First-principles data

DFT (r2SCAN) run on 4H-carborundum, interstitial O atom paired with a B atom occupying a C lattice site finished: binding energy of the complex for B_C• + O_i• → (B_C-O_i)•• (positive means attraction) = 2.97 eV, binding energy of the complex for B_C× + O_i• → (B_C-O_i)• (positive means attraction) = 3.06 eV, binding energy of the complex for B_C′ + O_i× → (B_C-O_i)′ (positive means attraction) = 0.62 eV
DFT (r2SCAN) run on monoclinic ZrO2 (P21/c), Ca on Zr's site next to Ti on Zr's site finished: binding energy of the complex for Ca_Zr′′ + Ti_Zr× → (Ca_Zr-Ti_Zr)′′ (positive means attraction) = 0.29 eV, binding energy of the complex for Ca_Zr′′ + Ti_Zr′ → (Ca_Zr-Ti_Zr)′′′ (positive means attraction) = -0.25 eV
hybrid DFT (HSE06) run on corundum (aluminum(III) oxide), missing O atom paired with a Hf atom occupying an Al lattice site finished: binding energy of the complex for Hf_Al′ + V_O′′ → (Hf_Al-V_O)′′′ (positive means attraction) = 3.47 eV
hybrid DFT (HSE06) run on monoclinic indium gallium zinc oxide (P2/m), missing Zn atom paired with a Hf atom occupying an In lattice site, ordered alloy (remark: the host may rearrange around Hf_In–v_Zn(+2); a lower state of Hf_In–v_Zn(+2) may be missing; the host may rearrange around v_Zn(+1); a lower state of v_Zn(+1) may be missing) finished: binding energy of the complex for EF at the VBM (positive means attraction) = -0.64 eV
hybrid DFT (HSE06) run on monoclinic ordered Hf0.5Zr0.5O2 (Pc), missing O atom paired with a Sc atom occupying a Hf lattice site, ordered alloy finished: binding energy of the complex for Sc_Hf× + V_O•• → (Sc_Hf-V_O)•• (positive means attraction) = 0.47 eV, binding energy of the complex for Sc_Hf′ + V_O•• → (Sc_Hf-V_O)• (positive means attraction) = 0.77 eV, binding energy of the complex for Sc_Hf′ + V_O• → (Sc_Hf-V_O)× (positive means attraction) = 0.44 eV, binding energy of the complex for Sc_Hf′ + V_O× → (Sc_Hf-V_O)′ (positive means attraction) = 0.02 eV, binding energy of the complex for Sc_Hf′ + V_O′ → (Sc_Hf-V_O)′′ (positive means attraction) = -0.20 eV, binding energy of the complex for Sc_Hf′ + V_O′′ → (Sc_Hf-V_O)′′′ (positive means attraction) = -0.28 eV
hybrid DFT (HSE06) run on argutite (germanium(IV) oxide), missing Ge atom paired with a Sb atom occupying a Ge lattice site (remark: v_Ge can rearrange into a lower defect) finished: binding energy of the complex for EF at midgap (positive means attraction) = 1.72 eV
hybrid DFT (HSE06) run on tetragonal zirconium(IV) silicate (I4_1/amd), interstitial H atom paired with an interstitial H atom finished: binding energy of the complex for H_i• + H_i• → (H_i-H_i)•• (positive means attraction) = -0.22 eV, binding energy of the complex for H_i′ + H_i• → (H_i-H_i)× (positive means attraction) = 1.51 eV, binding energy of the complex for H_i′ + H_i′ → (H_i-H_i)′′ (positive means attraction) = -0.23 eV
hybrid DFT (HSE06) run on diamond-cubic Ge (Fd-3m), C on Ge's site next to interstitial F finished: binding energy of the complex for C_Ge× + F_i• → (C_Ge-F_i)• (positive means attraction) = 0.40 eV, binding energy of the complex for C_Ge× + F_i′ → (C_Ge-F_i)′ (positive means attraction) = 0.14 eV